First-principles data

At the r2SCAN level, an In atom (bonded to 4 O; to 5 O without the defect; 2.33 Å from the defect) at an O vacancy holding two H (charge +2; as one H on metal and a hydroxyl; the missing O was bonded to 1 In, 1 Ga and 1 Zn; nearest metals Zn at 1.9 Å, Ga at 1.9 Å, In at 2.3 Å, Ga at 3.3 Å and In at 3.7 Å) in amorphous In-Ga-Zn oxide (In:Ga:Zn = 3:2:1) (remark: not checked against measurements; a learned potential made the glass; without the cell's charged background, about 0.2 eV higher per unit of positive charge; with the core hole its sign may differ) shows an In 1s binding energy shift in the initial-state approximation, relative to the In mean in the pristine film of 0.53 eV and a defect-induced initial-state shift in the In 1s binding energy of the same atom of 0.69 eV. According to transition-state theory on PBEsol with r2SCAN+rVV10's prefactor, an isolated Os adatom on clean β-Si<sub>3</sub>N<sub>4</sub>(0001) (remark: the same calculation in r2SCAN+rVV10 missed its lab check on barriers; the surface is metastable, as it has a lower form) has a hopping rate per path in the easiest direction at 25 °C of 7.5e-43 s⁻¹, a hopping rate per path in the easiest direction at 100 °C of 7.8e-32 s⁻¹, a hopping rate per path in the easiest direction at 250 °C of 2.8e-19 s⁻¹ and a hopping rate per path in the easiest direction at 400 °C of 2.6e-12 s⁻¹. According to transition-state theory with Eckart tunneling on ωB97M-V//ωB97X-D3(BJ), the gas-phase ligand exchange In(CH3)3 + BBr3 → In(CH3)2Br + BBr2CH3 (remark: not checked against measurements) has a log10 rate constant (cm3 molecule-1 s-1, 100 °C, high-P limit) of -18.0, a log10 rate constant (cm3 molecule-1 s-1, 200 °C, high-P limit) of -17.4, a log10 rate constant (cm3 molecule-1 s-1, 300 °C, high-P limit) of -17.1 and a log10 rate constant (cm3 molecule-1 s-1, 400 °C, high-P limit) of -16.8. According to r2SCAN, platinum dialuminide (PtAl<sub>2</sub>) in Fm-3m (C1 (fluorite) structure, fully relaxed tensile deformation in the [210] direction) (remark: past the first instability in r2SCAN) has a lateral strain ε<sub>lat</sub> normal to the plane containing the load axis and [001] at 25% longitudinal tensile strain of -6.2 %, a lateral strain ε<sub>lat</sub> normal to the plane containing the load axis and [001] at 27.5% longitudinal tensile strain of -6.6 %, a lateral strain ε<sub>lat</sub> normal to the plane containing the load axis and [001] at 30% longitudinal tensile strain of -7.2 %, a lateral strain ε<sub>lat</sub> normal to the plane containing the load axis and [001] at 32.5% longitudinal tensile strain of -7.6 %, a lateral strain ε<sub>lat</sub> normal to the plane containing the load axis and [001] at 35% longitudinal tensile strain of -8.0 % and a lateral strain ε<sub>lat</sub> normal to the plane containing the load axis and [001] at 37.5% longitudinal tensile strain of -8.4 %.